Calculated properties

1. Mo (#229), Al-Cl pair (Al on Mo's site and Cl on Mo's site), 108-site supercell, r = 5.13 Å, lattice-site spacing 5.23 Å, no neighbours of the host in common: PBEsol on rescaled r2SCAN geometries (remark: the same calculation in r2SCAN missed its lab check on indium's pairs in Cu and Ag; may not be converged with the k-mesh) binding energy (positive for attraction) -0.007 eV